harmonic transition-state theory on rev-vdW-DF2 predicts that OCHC(C)CHO* → CHC(C)CHO* + O* on Ir(100) (remark: this method missed its lab check on barriers) has a 200 °C forward rate constant, log10(k/s⁻¹) of -1.3, a 300 °C forward rate constant, log10(k/s⁻¹) of 1.4, a 400 °C forward rate constant, log10(k/s⁻¹) of 3.2 and a log10 k$_{b}$ (s⁻¹ per site, unit coverages) at 300 °C of 5.9.